First-principles data

amorphous HfO₂ with an unpassivated surface, reaction Hf* + CF3COOH(g) → Hf(CF3COO)* + H* (on O) at a top Hf atom (originally bonded to 5 O), 1.19 nm² cell by ωB97M-V//r2SCAN+rVV10 (remark: not checked against measurements; one patch of a glass that a learned potential made) => reaction energy of the ligand's uptake -3.07 eV
interstitial O in amorphous In-Zn oxide (In:Zn = 5:1), charge -2, as an oxide ion, with O bonded to In at 2.12 Å, In at 2.13 Å, In at 2.20 Å, Zn at 2.41 Å, In at 2.55 Å by r2SCAN meta-GGA (remark: a learned potential made the glass) => highest harmonic wavenumber of the defect's atoms, with the host held 523 cm-1, Bader charge of that O -1.29 e
a-InGaZnO₄ at a low density of 5.24 g/cm³, O atom (bonded to 1 In and 3 Zn; to 2 In and 2 Zn without the defect; 3.93 Å from the defect) at an O vacancy (charge +2; the missing O was bonded to 1 In, 1 Ga and 1 Zn; nearest metals In at 2.2 Å, Zn at 2.2 Å, Ga at 2.8 Å, Zn at 3.1 Å and In at 3.5 Å) by r2SCAN meta-GGA (remark: such values missed their lab check; a learned potential made the glass; includes a lasting rearrangement of the glass) => quadrupole coupling C_Q of ¹⁷O -3.18 MHz, field-gradient asymmetry η 0.39
Zr-doped SrTiO₃ perovskite (1 Zr replacing Ti per 4 f.u.), (001) film at -2% biaxial strain, space group P4, pseudocubic axes a ≤ b by r2SCAN+rVV10 (remark: this method missed its lab check; for one orientation of the dopants; the cell is polar, so this may be a frozen ferroelectric's response; r2SCAN+rVV10 missed a lab check of how strain shifts anatase's soft mode; omits the quantum motion that keeps real SrTiO3 non-polar) => soft-mode frequency along a 113 cm-1, soft-mode frequency along b 113 cm-1, soft-mode frequency along c 169 cm-1, soft-mode share of the ionic permittivity along a 0.14, soft-mode share of the ionic permittivity along b 0.14, soft-mode share of the ionic permittivity along c 0.41
gaseous WBr5, name: tungsten pentabromide by ωB97X-D3(BJ) => Hirshfeld charge on the W atom 0.39 e, least positive Hirshfeld charge on one Br atom -0.14 e, most positive Hirshfeld charge on one Br atom 0.01 e, Hirshfeld spin population on the W atom 0.78, lowest Hirshfeld spin population on one Br atom -0.01, highest Hirshfeld spin population on one Br atom 0.07
reaction chd* → cyclo[CH2CHCHCHCHCH]* + H* on Si-terminated C49-TiSi2(021) (axes a < c < b), chd: 1,3-cyclohexadiene by optB88-vdW//rev-vdW-DF2 (remark: not checked against measurements; the surface itself rearranges) => reaction energy (each species adsorbed separately) -0.04 eV
the reaction CH3CH2OH* → CH2CH2OH* + H* on Ir(111) precovered with 11.6 F per nm², 1.03 nm² cell by optB88-vdW//rev-vdW-DF2 (remark: the same calculation in rev-vdW-DF2 missed its lab check on clean surfaces' barriers; any barrier to entering the layer is left out) => energy of the transition state relative to the gas-phase reactant -1.64 eV
aqueous equilibrium [NbO(OH)4(H2O)]⁻ + C3H4O4 ⇌ [NbO(C3H2O4)(OH)2(H2O)]⁻ + 2 H2O, ligand, in any protonation state: malonate by PBE0-D3(BJ)/SMD//B3LYP-D4 with 12 explicit outer waters (remark: not checked against measurements, and ωB97M-V/SMD's mean absolute error on binding constants is 1.8 log units) => log10 of the equilibrium constant at 25 °C 10.2
IrAl (Pm-3m), (211) surface by r2SCAN+rVV10//rev-vdW-DF2 (remark: not checked against measurements) => surface energy 2.72 J/m²
amorphous oxide with a metal composition of In:Ga:Zn = 2:1:2, hydroxyl's O at interstitial H (charge +1) by r2SCAN ΔSCF (remark: a learned potential made the glass; some sites aren't minima in HSE06; some sites include a lasting rearrangement of the glass) => scatter (1σ) of the core-level O 1s binding-energy shift (over 14 sites) 0.44 eV
clean Pt(111) surface, one impact of a neutral 6.8 eV Xe atom, incident at 45° from the normal, on a line that passes 1.53 Å from Pt at the top and 1.54 Å from Pt at the top, slab at 0 K by r2SCAN molecular dynamics (remark: one trajectory, not a mean) => greatest depth of the Xe (below the host's highest atom, negative above it) -1.89 Å, closest approach of the projectile to any Pt atom 2.21 Å, greatest recoil energy of any of the slab's Pt atoms 1.22 eV
the reaction CH2NCH* → CH2NC* + H* on Ni/Si-terminated NiSi(111) by RPBE//rev-vdW-DF2 (remark: not checked against measurements) => reaction energy (each species adsorbed separately) 0.12 eV
one K atom on free-standing pristine monolayer 1T-PtS2 by HSE06+rVV10 on r2SCAN+rVV10 geometries (remark: not checked against measurements; assumes that the spin changes freely) => barrier to pass through the sheet from where it lands 6.66 eV
asymmetric 22° grain boundary in hexagonal close-packed ruthenium with boundary planes (10 -9 -1 7)/(5 -11 6 7) by GGA-PBEsol (remark: not checked against measurements) => grain boundary energy 2.15 J/m²
amorphous oxide with a metal composition of In:Ga:Zn = 5:1:3, O atom (bonded to 2 In and 2 Zn; to 3 In and 2 Zn without the defect; 2.65 Å from the defect) at an O vacancy holding one H (charge +1; as H on metal; the missing O was bonded to 3 In and 1 Zn; nearest metals In at 2.0 Å, In at 2.4 Å, In at 2.5 Å, Zn at 2.9 Å and In at 3.4 Å) by HSE06 on r2SCAN geometries (remark: such values missed their lab check; a learned potential made the glass; the structure isn't a minimum in HSE06) => quadrupole coupling C_Q of ¹⁷O -2.02 MHz
wurtzite Ga₀.₇₅Sc₀.₂₅N alloyed with Lu at 12.5% of the cation sites, stress-free, one quasi-random Ga30Sc12Lu6N48 cell by r2SCAN+rVV10 (remark: not checked against measurements) => static permittivity perpendicular to c (at fixed strain) 10.70, static permittivity along c (at fixed strain) 14.38
*SiH₂Cl₂ → *SiHCl₂ + *H over Mo(111) by RPBE//rev-vdW-DF2 (remark: not checked against measurements) => reaction energy (each species adsorbed separately) -0.80 eV
zirconium(III) nitride (No. 225), free-standing (100) slab, 1.37 nm thick,, 6 atomic layers, 300 K, current along [001] by RPBE on rescaled r2SCAN geometries (remark: not checked against measurements) => ballistic conductance per width (Fermi level shifted by -0.2 eV) 15.2 G₀/nm, ballistic conductance per width (Fermi level shifted by -0.1 eV) 15.1 G₀/nm, ballistic conductance per width (Fermi level shifted by +0.1 eV) 15.3 G₀/nm, ballistic conductance per width (Fermi level shifted by +0.2 eV) 16.1 G₀/nm
polar orthorhombic (Pca21) HfO2 with Mg on 3.12% of the cation sites and compensating vacancies on 1.56% of the O sites, (111) film at +2% biaxial strain, one quasi-random Hf31MgO63 cell, single domain, axis 1 the long one and 3 along the polarization as counted from fluorite by r2SCAN+rVV10 (remark: not checked against measurements) => piezoelectric constant d33,f of a clamped film (along its normal) -0.03 pm/V
wolfram (No. 229), vacancy-mediated migration of Si, on W's site, paired with a vacancy of W by PBEsol on r2SCAN geometries (remark: the same calculation in r2SCAN missed its lab check on differences between solutes) => activation energy of diffusion with equilibrium vacancies 4.98 eV, activation energy of diffusion at a fixed vacancy concentration 1.57 eV
amorphous InGaZnO₄ with an amorphous Al₂O₃ overlayer, mean line of the regular Zn atoms inside the amorphous InGaZnO4 in a stack by PBEsol on HSE06 geometries (remark: one small model of the interface) => standard deviation over atoms of the initial-state Zn 2p shift 0.21 eV
α-quartz SiO2(0001) with 9.7 F per nm², etch step (*O)2SiF2 + CHF3(g) → (*O)SiF3 + *OCHF2 (CHF3 breaking the Si-O back bond), 1.44 nm² cell by r2SCAN+rVV10 (remark: this method missed its lab check on barriers) => activation barrier (from the adsorbed state) 2.88 eV, transition-state energy (relative to the separated reactants) 2.65 eV, reverse barrier 1.59 eV, overall barrier (largest rise from any state to a later one) 2.88 eV
AlN(0001) fully covered by NH₂ and NH₃ in a 3:1 ratio, one per top Al site, HfCl4 adsorbed, 1.00 nm² cell by transition-state theory on rev-vdW-DF2//r2SCAN+rVV10 (remark: not checked against measurements; the polar slab has an unscreened field) => Arrhenius activation energy of molecular desorption (250 °C) 1.20 eV, log10 of the rate constant of molecular desorption in s⁻¹ (150 °C) 4.5, log10 of the rate constant of molecular desorption in s⁻¹ (250 °C) 7.3, log10 of the rate constant of molecular desorption in s⁻¹ (350 °C) 9.1, log10 of the rate constant of molecular desorption in s⁻¹ (450 °C) 10.4
gas-phase reaction WOF4(py) → WOF4 + pyridine, py: pyridine by a collision-limit estimate on ωB97M(2)//PBE0-D3(BJ) (remark: not checked against measurements) => log10 of an upper bound on the high-pressure rate constant in s⁻¹ (200 °C) 5.3, log10 of an upper bound on the high-pressure rate constant in s⁻¹ (300 °C) 7.6, log10 of an upper bound on the high-pressure rate constant in s⁻¹ (400 °C) 9.2